First-principles data

Ba₄Sm₂Cu₅SbO₁₄ [P4/mbm, #127], (100) facet
functional: r²SCAN
remark: 4f levels left out
ionization potential: 5.0 eV

BeGaPSe [R3m]
functional: HSE06+D3
calculated direct band gap: 3.59 eV
calculated band-gap energy (incl. SOC): 2.22 eV
volumetric mass density: 4.29 g/cm3
formation energy ΔE_cp relative to the most competing phases: 55 meV per atom